Computed values

| compound | space group | method | result |
|---|---|---|---|
| Nb2ScB6 | P6/mmm | DFT (PBEsol) | c33 450.6 GPa; c44 260.7 GPa; Voigt-Reuss-Hill Poisson ratio ν_VRH 0.161; longitudinal sound speed in the polycrystalline material 9.957 km s⁻¹; polycrystalline transverse sound velocity 6.331 km s⁻¹; Debye temperature from elastic wave velocities 989.3 K |
| HgZnSi2Bi4 | I-4 | r2SCAN meta-GGA | volumetric mass density 7.457 g/cm3; mean distance to the closest neighbouring atom 2.730 Å; lattice constant a 6.428 Å; unit-cell edge length c 12.48 Å; avg. NN distance at the Si site (4 neighbors) 2.709 Å |